First-principles data

With r2SCAN meta-GGA, we obtain for AlB2-type zirconium boride [P6/mmm] (+0.5% (10-10) biaxial strain) a phonon-limited resistivity at 300 K of 5.4 μΩ cm. As measured, unstrained ZrB2 (hexagonal, P6/mmm) has a resistivity of 9.2 μΩ cm. With r2SCAN meta-GGA, we obtain for AlB2-type tantalum diboride a phonon-limited resistivity at 300 K of 11.6 μΩ cm. As measured, it has a resistivity of 37.4 μΩ cm (293 K). With DFT (PBEsol), we obtain for W2Nb [P-3m1] a phonon-limited resistivity at 300 K of 3.6 μΩ cm. With r2SCAN meta-GGA, we obtain for rock-salt SnAs [Fm-3m] (at 3 GPa) a phonon-limited resistivity at 300 K of 7.3 μΩ cm. Experiment gives SnAs (Fm-3m) at ambient pressure a resistivity of 50 μΩ cm (298 K). Calculations on rock-salt hafnium(III) nitride [Fm-3m] with r2SCAN meta-GGA yield a phonon-limited resistivity at 300 K of 15.9 μΩ cm. In experiments on it, the resistivity is 33 μΩ cm (rock-salt, bulk, approximate). With DFT (PBEsol), we obtain for β-Sn [I41/amd] a phonon-limited resistivity at 300 K of 9.8 μΩ cm. In the lab, Sn (I41/amd) shows a resistivity of 11 μΩ cm (white, 298 K). Calculations on HfNbCN [P3m1] with r2SCAN meta-GGA yield a phonon-limited resistivity at 300 K of 25.8 μΩ cm. With r2SCAN meta-GGA, we obtain for TiTaAl2 [P4/mmm] a phonon-limited resistivity at 300 K of 14.4 μΩ cm. Calculations on fluorite-type nickel disilicide (at a pressure of 15 GPa) with r2SCAN meta-GGA yield a phonon-limited resistivity at 300 K of 10.7 μΩ cm. When NiSi2 (Fm-3m) at ambient pressure is measured, the resistivity is 50 μΩ cm (approximate). Calculations on B19 WIr (+0.75% (001) biaxial strain) with DFT (PBEsol) yield a phonon-limited resistivity at 300 K of 10.9 μΩ cm. Calculations on TaMoN [R3m] with DFT (PBEsol) yield a phonon-limited resistivity at 300 K of 32.8 μΩ cm. Calculations on TiWAlC [P-6m2] with DFT (PBEsol) yield a phonon-limited resistivity at 300 K of 40.7 μΩ cm.